Simulation summary

Formula  Space group  Theory  Result
Nb3W2  No. 12  PBEsol  ΘD (elastic) 290.6 K
La3Ni2C6  No. 139  HSE06  atomic volume 15.0 Å³/atom